| Formula | Symmetry | System | Method | Remark | ²⁹Si isotropic hyperfine coupling constant [MHz] | Anisotropic ²⁹Si hyperfine constant b (A∥ = a + 2b) [MHz] |
|---|---|---|---|---|---|---|
| 4H-SiC | P63mc | Vac_{C}, 4H polytype, charge -1, spin 1/2, on the quasi-cubic site of C, about Cs symmetry, nucleus: Si with 4 C at 1.88 to 1.90 Å, 3.11 Å from the atom with the most spin, mean of 2 alike | DD-PBE0 on HSE06 geometries | the isotropic part lacks core polarization | -26.2 | -2.41 |
| diamond cubic Si | Fd-3m | Al on Si's site next to Zn on Si's site, charge 0, spin 1/2, about Cs symmetry, nucleus: Si with 3 Si at 2.32 to 2.37 Å and 1 Zn at 2.39 Å, with the most spin, mean of 2 alike | r2SCAN on HSE06 geometries | the cell is far too small for this state; the isotropic part lacks core polarization | -32.5 | -13.3 |
| α-quartz SiO2 | P3221 | As on Si's site next to interstitial H, charge -1, spin 1/2, about C1 symmetry, nucleus: Si with 4 O at 1.60 to 1.63 Å, 3.04 Å from the atom with the most spin | DD-PBE0 on HSE06 geometries | this charge is never the stable one; the isotropic part lacks core polarization | -10.7 | -0.99 |
| orthorhombic Si2N2O | Cmc21 | N_{O}, charge +1, spin 1, about Cs symmetry, nucleus: Si with 1 O at 1.62 Å and 3 N at 1.71 to 1.74 Å, 4.17 Å from the atom with the most spin, mean of 2 alike | PBEsol on HSE06 geometries | HSE06, which gave the structure, may spread the hole too far; the isotropic part lacks core polarization | -3.32 | -0.37 |
| β-Si3N4 | P63/m | Vac_{N}–Vac_{Si} pair, charge 0, spin 1/2, on the N site with 3 Si at a mean 1.73 Å, about Cs symmetry, nucleus: Si with 4 N at 1.73 to 1.74 Å, 4.04 Å from the atom with the most spin, mean of 2 alike | r2SCAN on HSE06 geometries | the isotropic part lacks core polarization | -2.02 | -0.55 |